Calculated properties

Task: estimate the PBEsol on r²SCAN geometries result for the recoil ejection of Hf from the surface of monoclinic HfO<sub>2</sub>(-111), initially bare, with O replaced by S at 0.8 per nm² (outward kick perpendicular to the surface on the Hf atom (5 Hf-O plus 1 Hf-S surface bonds, 1.13 Å below the top atom), 1.31 nm² supercell at 0 K) (remark: not checked against measurements).
Answer: unrelaxed removal energy of neutral Hf (all atoms fixed) 23.57 eV